We ran rev-vdW-DF2//r2SCAN+rVV10 on the reaction O-H* + AlMe3 → O-AlMe2* + CH4 (first ligand exchange) on hydroxylated m-HfO2(-111) surface bearing 2.3 terminal and 2.3 bridging OH plus 2.3 H2O per nm² (1.31 nm² cell) (remark: r2SCAN+rVV10 missed its lab check on barriers; other bonds change too) and found that its activation barrier (from the adsorbed state) is 0.43 eV.
We ran LC-ωPBE-D3(BJ)/SMD//B3LYP-D4 with no outer waters on the uptake of one C7H6O3 by aqueous [WO3(OH)]⁻ to form [WO2(C7H4O3)(OH)(H2O)]⁻ (ligand, in any protonation state: salicylate) (remark: not checked against measurements, and ωB97M-V/SMD's mean absolute error on binding constants is 9.3 log units) and found that its log10 of the equilibrium constant at 25 °C is 2.2.
When the aqueous conversion of [MoO(HPO4)(H2O)4] (distorted octahedral, singlet, ligand bound by 1 phosphoryl O, protonated at phosphoryl O) to [Mo(H2PO4)(OH)3(H2O)2] (octahedral, triplet, ligand bound by 1 phosphoryl O, protonated at phosphoryl O ×2) (balanced by liquid water; ligand, in any protonation state: phosphate) is calculated with r2SCAN-D4/SMD//B3LYP-D4 with no outer waters (remark: not checked against measurements), the standard Gibbs energy change at 25 °C is -40.7 kJ/mol.
We ran r²SCAN on an In atom (bonded to 5 O; 3.84 Å from the defect) (the lower in coupling of 2 such) at an O vacancy holding one H (charge +1; as H on metal; the missing O was bonded to 1 In and 2 Ga; nearest metals Ga at 1.6 Å, In at 2.1 Å, Ga at 2.1 Å, In at 3.5 Å and Ga at 3.7 Å) in amorphous In-Ga oxide (In:Ga = 1:1) (remark: such values missed their lab check, which had only other elements; a learned potential made the glass) and found that its quadrupole coupling C_Q of ¹¹⁵In is 138 MHz and its field-gradient asymmetry η is 0.83.